{"formula": "elemental silicon-I", "case": "W in an interstitial position, charge +1, spin 1/2, about C3v symmetry, nucleus: Si with 4 Si at 2.36 to 2.47 Å and 1 W at 2.73 Å, 2.73 Å from the atom with the most spin, mean of 3 alike", "xc": "HSE06", "remark": "sensitive to the k-mesh", "spin density integrated over the atom's Voronoi cell [electrons]": 0.072, "local s-channel spin population (PAW-sphere projection) [electrons]": 0.002, "p-orbital spin population in the atom's PAW sphere [electrons]": 0.030, "d-projected spin magnetization within the atom's PAW sphere [electrons]": -0.001}